Simulation summary

Task: estimate the r2SCAN meta-GGA result for nitrogen trapped by the tungsten vacancy in tungsten disilicide (space group No. 139) (remark: not checked against measurements).
Answer: base-10 logarithm of the number of vacancies per host atom needed to bind half of the nitrogen atoms at 100 °C -37.2, base-10 logarithm of the number of vacancies per host atom needed to bind half of the nitrogen atoms at 400 °C -21.1 and base-10 logarithm of the number of vacancies per host atom needed to bind half of the nitrogen atoms at 800 °C -13.6

Q: What does r2SCAN+rVV10 on rescaled r2SCAN geometries give for nitrogen trapped by the iridium vacancy in iridium oxide (space group No. 136) (remark: not checked against measurements)?
A: The base-10 logarithm of the number of vacancies per host atom needed to bind half of the nitrogen atoms at 100 °C is -37.2, the base-10 logarithm of the number of vacancies per host atom needed to bind half of the nitrogen atoms at 400 °C is -20.7 and the base-10 logarithm of the number of vacancies per host atom needed to bind half of the nitrogen atoms at 800 °C is -13.0.